Relaxed structures from a DFT study of Sn on Ga's site at the As core of the 90° Shockley partial in GaAs (F-43m)

They can include metastable forms and reference structures, such as a clean host or a free molecule. Learned potentials proposed many of the starting structures, and made any amorphous part.

The defect in the dipole's cell (As288Ga287Sn, charge +1), relaxed in r2SCAN:
576
Lattice="19.6274 -19.6999 0.0151 21.968 19.6999 -0.0305 0 0 16.0337" pbc="T T T"
As 20.429 -16.832 0.012
Ga 22.725 -16.016 0.015
As 22.633 -13.555 0.021
As 15.675 -13.534 0.013
Ga 17.994 -12.717 0.02
As 17.962 -10.254 0.017
As 10.972 -10.25 0.024
As 24.897 -10.24 0.013
Ga 13.298 -9.409 0.007
As 20.328 -6.965 0.015
As 27.207 -6.989 0.002
Ga 29.512 -6.2 0.019
Ga 8.592 -6.114 0.017
Ga 15.692 -6.128 0.01
Ga 22.649 -6.14 0.011
As 8.501 -3.659 0.017
As 22.768 -3.685 0.003
As 29.565 -3.743 0.013
Ga 3.808 -2.869 0.014
Ga 18.184 -2.852 0.009
Ga 25.09 -2.857 -0.005
As 18.533 -0.414 0.002
Ga 1.103 0.407 0.022
As 35.443 2.825 0.004
As 21.142 2.874 -0.004
Ga 23.473 3.71 -0.006
Ga 37.754 3.706 -0.011
Ga 16.641 3.751 -0.001
As 30.6 6.107 0.031
As 16.711 6.185 0.005
As 23.582 6.164 -0.003
Ga 19.004 6.99 -0.002
Ga 25.911 6.978 0.002
Ga 32.935 6.961 0.001
As 12.136 9.408 -0.013
As 19.024 9.436 0.002
As 25.946 9.438 -0.002
Ga 14.432 10.202 0.025
Ga 21.32 10.263 -0.007
Ga 28.27 10.263 0.01
As 21.28 12.718 -0.01
As 28.245 12.726 -0.006
Ga 16.689 13.461 -0.009
Ga 23.582 13.541 -0.013
As 23.472 15.996 -0.022
Ga 18.848 16.794 -0.02
Ga 20.268 -9.416 0.057
As 3.445 -0.419 0.078
Ga 7.907 0.394 0.058
Ga 30.586 3.622 0.085
As 14.405 12.641 0.068
Ga 31.875 -3.017 0.216
Ga 13.886 0.62 0.269
As 32.43 -0.626 0.725
Ga 11.642 0.608 1.302
As 34.723 -0.617 1.742
Ga 12.172 -6.043 1.945
As 12.238 -3.563 1.852
As 28.793 -0.473 1.949
Ga 24.33 0.43 1.933
As 10.97 2.929 1.894
Ga 8.709 7.007 1.945
As 16.979 -16.818 2.012
Ga 19.284 -15.992 2.017
As 19.168 -13.537 2.015
As 26.049 -13.51 1.99
Ga 14.466 -12.743 2.018
Ga 21.473 -12.722 2.014
As 14.46 -10.26 2.011
As 21.447 -10.263 2.021
As 28.315 -10.261 1.992
Ga 30.624 -9.51 2.002
Ga 9.81 -9.384 2.032
Ga 16.79 -9.426 2.023
Ga 23.748 -9.428 2.011
As 30.609 -7.083 2.008
As 16.837 -6.96 2.021
As 23.774 -6.978 2.008
As 9.825 -6.894 2.017
Ga 26.081 -6.17 2.002
Ga 19.171 -6.14 2.021
As 5.023 -3.671 2.026
As 19.306 -3.684 2.018
As 26.17 -3.715 1.999
Ga 35.107 -3.037 2.008
Ga 21.644 -2.85 2.004
Ga 28.475 -2.93 2.013
Ga 14.679 -2.802 1.98
As 21.974 -0.405 1.984
Ga 17.498 0.418 2.033
Ga 39.27 0.427 1.971
As 4.24 2.864 2.002
As 17.716 2.873 2.004
As 24.638 2.875 1.987
Ga 34.153 3.575 2.009
Ga 6.494 3.748 1.96
Ga 20.019 3.701 2.004
Ga 27.01 3.673 1.997
Ga 13.212 3.818 1.968
As 27.088 6.141 2
As 34.098 6.076 1.995
As 13.271 6.236 2
As 20.128 6.154 2.003
Ga 29.434 6.947 2.041
Ga 15.575 6.983 2.009
Ga 22.435 6.988 2.002
As 15.583 9.418 2.025
As 22.472 9.445 2.001
As 29.459 9.433 2.015
Ga 17.872 10.238 2.007
Ga 24.785 10.271 2.001
As 17.832 12.685 2.007
As 24.76 12.731 1.995
Ga 20.116 13.52 1.996
Ga 27.077 13.569 2.001
As 20.003 15.974 1.984
Ga 22.283 16.811 1.981
As 21.954 19.269 1.986
Ga 32.894 -6.304 2.115
Ga 7.343 -2.793 2.063
As 15.21 -0.395 2.06
Ga 4.648 0.415 2.066
As 31.708 2.774 2.138
As 32.855 -3.873 2.24
As 7.03 -0.34 2.202
Ga 31.037 0.398 2.455
As 11.754 -0.36 3.632
Ga 11.187 -2.747 3.912
As 38.072 -0.432 3.914
Ga 27.648 0.408 3.903
Ga 35.691 0.414 3.879
Ga 9.86 3.798 3.923
As 9.849 6.229 3.941
As 20.438 -16.828 4.018
Ga 22.73 -16.002 4.021
As 15.673 -13.543 4.015
As 22.621 -13.549 4.014
Ga 17.994 -12.719 4.014
Ga 24.912 -12.725 4.007
As 10.977 -10.259 4.026
As 17.969 -10.259 4.013
As 24.871 -10.277 4.007
Ga 27.167 -9.478 3.997
Ga 13.296 -9.381 4.005
Ga 20.285 -9.435 4.011
As 20.329 -6.979 4.01
As 27.162 -7.045 4.005
As 13.32 -6.894 3.983
Ga 29.472 -6.334 4.011
Ga 15.673 -6.1 4.02
Ga 22.642 -6.147 4.007
Ga 8.669 -5.998 4.027
As 29.462 -3.919 4.001
As 36.236 -3.77 4.032
As 22.763 -3.694 4.002
As 15.776 -3.637 4.029
As 8.698 -3.492 4.031
Ga 3.783 -2.882 4.019
Ga 25.078 -2.871 3.998
Ga 18.157 -2.84 4.017
As 3.441 -0.427 4.017
As 25.349 -0.419 3.973
Ga 1.125 0.415 3.994
Ga 14.051 0.399 4.046
Ga 20.873 0.425 4.022
As 28.15 2.831 4.024
As 14.285 2.87 3.956
As 21.156 2.874 4.003
As 35.414 2.857 3.996
As 7.575 2.995 3.989
Ga 16.578 3.686 4.001
Ga 23.487 3.705 3.995
Ga 37.751 3.697 3.978
As 16.681 6.139 4.011
As 23.596 6.165 4
Ga 32.937 6.948 4.008
Ga 12.14 7.014 4.002
Ga 18.981 6.96 4.006
Ga 25.925 6.99 4.001
As 12.135 9.441 4.009
As 19.011 9.412 4.007
As 25.968 9.458 4.001
Ga 14.443 10.192 4.038
Ga 21.308 10.249 4.005
Ga 28.297 10.303 4.01
As 21.271 12.704 4
As 28.304 12.787 3.999
Ga 16.69 13.479 4.019
Ga 23.571 13.529 3.996
As 23.454 15.983 3.987
Ga 18.85 16.815 3.98
As 18.524 -0.4 4.075
Ga 30.57 3.614 4.132
As 30.595 6.1 4.073
As 14.424 12.621 4.079
Ga 31.672 -3.044 4.243
Ga 8.07 0.605 4.288
As 31.155 -0.639 4.771
Ga 10.308 0.598 5.327
As 28.853 -0.621 5.762
As 34.776 -0.481 5.927
Ga 39.248 0.415 5.927
As 10.941 2.921 5.905
As 16.956 -16.827 6.015
Ga 19.269 -16.004 6.019
As 19.159 -13.545 6.019
As 26.048 -13.508 6.022
Ga 14.503 -12.7 6.016
Ga 21.466 -12.731 6.015
As 21.438 -10.272 6.003
As 28.317 -10.263 5.997
As 14.478 -10.232 6.004
Ga 30.618 -9.485 6.028
Ga 9.81 -9.389 6.028
Ga 16.805 -9.417 6.006
Ga 23.739 -9.439 6.005
As 30.606 -7.055 6.038
As 16.851 -6.959 6.007
As 23.76 -6.991 6.01
As 9.824 -6.899 6.028
Ga 26.067 -6.2 6.009
Ga 19.181 -6.14 6.004
Ga 12.168 -6.046 6.005
As 26.13 -3.755 6.01
As 4.998 -3.701 6.014
As 19.317 -3.688 6.007
As 12.226 -3.561 6.004
Ga 28.43 -3.025 5.985
Ga 21.653 -2.857 6.006
Ga 35.08 -2.946 6.018
Ga 7.304 -2.813 6.014
As 21.99 -0.413 6.017
Ga 24.309 0.442 5.997
As 4.236 2.869 6.009
As 17.695 2.869 6.01
As 24.622 2.885 6.008
Ga 6.5 3.75 6.017
Ga 13.232 3.711 5.97
Ga 20.013 3.689 6.003
Ga 26.977 3.701 6.001
Ga 34.233 3.691 6.037
As 20.123 6.147 6.009
As 13.258 6.16 5.99
As 27.077 6.161 6.013
As 34.152 6.154 6.011
Ga 8.714 6.998 5.962
Ga 15.555 6.957 6.017
Ga 22.434 6.976 6.004
Ga 29.419 6.975 6.048
As 15.576 9.399 6.039
As 22.468 9.433 6.006
As 29.453 9.452 6.021
Ga 17.87 10.218 6.012
Ga 24.782 10.257 6.005
As 17.839 12.664 6.01
As 24.75 12.715 5.999
Ga 20.116 13.526 6.002
Ga 27.064 13.546 5.997
As 20.004 15.984 5.989
Ga 22.286 16.821 5.989
As 21.972 19.282 5.964
Ga 32.902 -6.292 6.092
Ga 14.635 -2.774 6.054
As 6.749 -0.404 6.094
Ga 4.469 0.405 6.053
Ga 17.322 0.427 6.069
As 32.868 -3.858 6.172
As 14.93 -0.327 6.196
As 31.908 2.825 6.151
Ga 32.551 0.443 6.46
As 10.198 -0.387 7.636
Ga 10.811 -2.772 7.911
As 25.51 -0.417 7.938
Ga 27.904 0.421 7.897
Ga 35.929 0.389 7.882
Ga 9.874 3.767 7.925
As 20.429 -16.832 8.024
Ga 22.725 -16.015 8.022
As 22.633 -13.555 8.009
As 15.675 -13.534 8.024
Ga 17.994 -12.717 8.019
Ga 24.914 -12.687 8.015
As 17.962 -10.253 8.015
As 10.972 -10.25 8.036
As 24.897 -10.24 8.002
Ga 13.298 -9.409 8.005
Ga 20.268 -9.417 7.971
Ga 27.201 -9.436 8
As 20.329 -6.965 8.013
As 27.207 -6.989 8.013
As 13.348 -6.938 7.988
Ga 29.512 -6.2 8.034
Ga 8.592 -6.114 8.033
Ga 15.692 -6.128 8.006
Ga 22.649 -6.14 8.01
As 36.227 -3.797 8.004
As 8.501 -3.659 8.034
As 15.828 -3.676 8.009
As 22.768 -3.685 8.015
As 29.565 -3.743 8.028
Ga 3.808 -2.87 8.031
Ga 18.184 -2.852 8.007
Ga 25.09 -2.857 8.008
As 18.533 -0.413 8.014
As 38.223 -0.44 7.964
Ga 1.103 0.407 8.037
Ga 20.855 0.428 7.998
As 35.443 2.826 8.02
As 7.63 2.876 7.998
As 21.142 2.874 8.012
As 28.186 2.86 7.982
As 14.359 3 8.007
Ga 23.473 3.71 8.01
Ga 37.754 3.706 8.003
Ga 16.641 3.751 8.016
As 30.6 6.107 8.047
As 9.843 6.202 7.96
As 16.711 6.185 8.022
As 23.582 6.164 8.014
Ga 12.141 6.976 7.992
Ga 19.004 6.99 8.015
Ga 25.911 6.978 8.018
Ga 32.935 6.961 8.015
As 12.136 9.408 8.003
As 19.024 9.436 8.019
As 25.946 9.438 8.015
Ga 14.432 10.202 8.042
Ga 21.32 10.263 8.011
Ga 28.27 10.263 8.027
As 21.28 12.718 8.007
As 28.245 12.726 8.011
Ga 16.689 13.461 8.007
Ga 23.582 13.541 8.004
As 23.472 15.996 7.995
Ga 18.848 16.794 7.996
As 3.445 -0.419 8.094
Ga 7.907 0.394 8.074
Ga 30.586 3.622 8.101
As 14.405 12.641 8.085
Ga 31.875 -3.017 8.232
Ga 13.886 0.619 8.285
As 32.43 -0.627 8.741
Ga 11.643 0.607 9.319
As 34.723 -0.619 9.757
As 21.51 -10.308 9.906
As 12.238 -3.563 9.868
Ga 24.331 0.432 9.947
As 10.97 2.929 9.911
As 16.977 -16.822 10.027
Ga 19.284 -16.003 10.03
As 19.164 -13.544 10.021
As 26.051 -13.511 10.003
Ga 21.482 -12.778 10.017
Ga 14.464 -12.748 10.027
As 14.444 -10.262 10.02
As 28.312 -10.261 10.003
Ga 30.622 -9.51 10.017
Ga 9.812 -9.384 10.046
Ga 16.761 -9.415 9.986
Ga 23.802 -9.418 10.014
As 30.608 -7.083 10.024
As 16.828 -6.954 10.033
As 23.779 -6.971 10.014
As 9.826 -6.894 10.033
Ga 26.091 -6.167 10.016
Ga 19.15 -6.116 9.982
Ga 12.172 -6.043 9.957
As 5.023 -3.671 10.043
As 19.303 -3.667 10.027
As 26.172 -3.712 10.014
Ga 35.106 -3.039 10.024
Ga 28.477 -2.929 10.029
Ga 14.679 -2.802 9.993
Ga 21.648 -2.846 10.012
As 28.794 -0.472 9.965
As 21.974 -0.402 10
Ga 17.499 0.416 10.047
Ga 39.269 0.424 9.987
As 4.239 2.865 10.014
As 17.717 2.871 10.021
As 24.638 2.877 10.003
Ga 34.152 3.573 10.024
Ga 6.494 3.746 9.976
Ga 20.019 3.7 10.02
Ga 27.011 3.674 10.013
Ga 13.212 3.818 9.985
As 27.088 6.142 10.017
As 34.096 6.075 10.011
As 13.271 6.236 10.017
As 20.128 6.154 10.019
Ga 8.71 7.007 9.961
Ga 15.575 6.983 10.027
Ga 22.435 6.988 10.019
As 15.582 9.418 10.042
As 22.472 9.445 10.018
As 29.461 9.434 10.031
Ga 17.872 10.238 10.025
Ga 24.785 10.271 10.018
As 17.831 12.685 10.023
As 24.76 12.731 10.012
Ga 20.116 13.52 10.013
Ga 27.077 13.569 10.018
As 20.003 15.974 10
Ga 22.283 16.811 9.997
As 21.954 19.269 10.001
Ga 32.893 -6.305 10.132
Ga 7.343 -2.793 10.08
As 15.21 -0.396 10.076
Ga 4.647 0.415 10.081
Ga 29.435 6.947 10.057
As 7.03 -0.34 10.219
As 31.708 2.774 10.154
As 32.855 -3.874 10.256
Ga 31.038 0.398 10.471
As 11.755 -0.36 11.649
Ga 11.188 -2.747 11.929
As 38.072 -0.433 11.93
Ga 27.652 0.411 11.92
Ga 35.688 0.409 11.896
Ga 9.86 3.798 11.94
As 20.438 -16.83 12.034
Ga 22.734 -16.015 12.037
As 15.657 -13.557 12.032
As 22.629 -13.557 12.031
Ga 17.987 -12.779 12.031
Ga 24.923 -12.733 12.024
As 10.976 -10.259 12.043
As 17.835 -10.308 12.03
As 24.878 -10.282 12.024
Ga 27.177 -9.477 12.014
Ga 13.293 -9.379 12.022
Sn 20.291 -9.437 12.027
As 27.163 -7.044 12.022
As 13.317 -6.893 11.999
As 20.328 -6.835 12.027
Ga 29.475 -6.333 12.028
Ga 15.667 -6.096 12.037
Ga 22.696 -6.118 12.024
Ga 8.67 -5.998 12.044
As 29.463 -3.918 12.018
As 36.236 -3.771 12.048
As 22.77 -3.673 12.019
As 15.774 -3.634 12.046
As 8.698 -3.492 12.047
Ga 3.783 -2.882 12.035
Ga 25.09 -2.861 12.015
Ga 18.153 -2.837 12.034
As 3.442 -0.426 12.034
As 25.352 -0.412 11.99
Ga 1.125 0.412 12.011
Ga 20.873 0.426 12.039
As 28.151 2.833 12.041
As 14.285 2.87 11.972
As 21.156 2.874 12.02
As 35.408 2.851 12.013
As 7.575 2.995 12.005
Ga 16.579 3.684 12.018
Ga 23.487 3.706 12.012
Ga 37.745 3.683 11.995
As 16.681 6.138 12.028
As 9.849 6.23 11.958
As 23.596 6.166 12.017
Ga 32.938 6.948 12.025
Ga 12.139 7.014 12.019
Ga 18.98 6.96 12.022
Ga 25.926 6.99 12.018
As 12.132 9.441 12.026
As 19.011 9.412 12.024
As 25.969 9.459 12.017
Ga 21.308 10.249 12.022
Ga 28.299 10.303 12.026
As 21.271 12.704 12.017
As 28.305 12.787 12.016
Ga 16.689 13.478 12.036
Ga 23.571 13.529 12.013
As 23.454 15.984 12.003
Ga 18.85 16.813 11.997
As 18.524 -0.399 12.092
Ga 14.052 0.398 12.063
Ga 30.571 3.615 12.149
As 30.596 6.101 12.09
Ga 14.441 10.192 12.054
As 14.423 12.621 12.095
Ga 31.673 -3.044 12.26
Ga 8.07 0.604 12.305
As 31.157 -0.639 12.788
Ga 10.308 0.598 13.343
As 28.854 -0.62 13.779
As 34.775 -0.483 13.945
Ga 39.247 0.412 13.945
As 10.941 2.921 13.921
As 16.954 -16.83 14.034
Ga 19.269 -16.015 14.039
As 19.155 -13.553 14.046
As 26.049 -13.509 14.043
Ga 21.475 -12.786 14.046
Ga 14.501 -12.705 14.041
As 28.315 -10.263 14.02
As 14.463 -10.235 14.029
Ga 30.617 -9.485 14.046
Ga 9.812 -9.388 14.047
Ga 23.793 -9.429 14.036
As 16.842 -6.953 14.029
As 23.764 -6.985 14.037
As 9.825 -6.899 14.045
Ga 26.076 -6.196 14.029
Ga 12.168 -6.046 14.026
As 26.132 -3.752 14.028
As 4.998 -3.701 14.031
As 19.314 -3.672 14.031
As 12.226 -3.561 14.022
Ga 28.432 -3.024 14.003
Ga 21.657 -2.852 14.032
Ga 35.08 -2.947 14.035
Ga 7.304 -2.813 14.031
As 21.99 -0.41 14.035
Ga 24.31 0.444 14.016
As 4.236 2.87 14.031
As 17.695 2.867 14.028
As 24.622 2.887 14.025
Ga 6.501 3.748 14.035
Ga 13.231 3.711 13.986
Ga 20.013 3.689 14.021
Ga 26.978 3.702 14.018
As 20.123 6.147 14.025
As 13.258 6.16 14.007
As 27.077 6.162 14.03
As 34.149 6.153 14.029
Ga 8.715 6.998 13.979
Ga 15.555 6.956 14.034
Ga 22.434 6.976 14.021
As 22.469 9.433 14.023
As 29.454 9.452 14.039
Ga 17.869 10.218 14.028
Ga 24.783 10.257 14.021
As 17.839 12.664 14.027
As 24.75 12.715 14.016
Ga 20.116 13.526 14.019
Ga 27.065 13.546 14.014
As 20.004 15.984 14.006
Ga 22.286 16.821 14.006
As 21.972 19.281 13.982
Ga 16.776 -9.406 14.077
As 30.606 -7.055 14.056
Ga 32.902 -6.293 14.109
Ga 19.16 -6.116 14.075
Ga 14.634 -2.774 14.074
As 6.749 -0.403 14.111
Ga 4.469 0.405 14.072
Ga 17.322 0.425 14.089
Ga 34.232 3.689 14.056
Ga 29.419 6.976 14.066
As 15.575 9.398 14.055
As 21.501 -10.316 14.152
As 32.868 -3.859 14.19
As 14.93 -0.327 14.214
As 31.907 2.824 14.169
Ga 32.551 0.443 14.478
As 10.198 -0.387 15.653
Ga 10.811 -2.772 15.93
Ga 27.904 0.421 15.915
Ga 35.929 0.389 15.899
Ga 9.874 3.767 15.941
Ga 24.914 -12.687 16.034
Ga 27.201 -9.436 16.027
As 13.348 -6.938 16.009
As 36.227 -3.797 16.022
As 15.828 -3.676 16.03
As 25.51 -0.417 15.956
As 38.223 -0.44 15.983
Ga 20.855 0.428 16.019
As 7.63 2.876 16.016
As 28.186 2.859 16
As 14.359 3 16.023
As 9.843 6.201 15.978
Ga 12.141 6.977 16.009
